First-principles data

Compound & Case & Method & Remark & Oxygen-17 quadrupolar coupling C_Q [MHz] \\
\hline
underdense amorphous InGaZnO$_{4}$ of density 5.24 g/cm³ & O atom (bonded to 2 Ga and 1 Zn; 3.34 Å from the defect) at an O vacancy (charge 0; the missing O was bonded to 1 In and 2 Zn; nearest metals In at 1.7 Å, Zn at 1.7 Å, Zn at 2.9 Å, Ga at 3.1 Å and Ga at 3.3 Å) & HSE06 on r2SCAN geometries & such values missed their lab check; a learned potential made the glass & -4.27 \\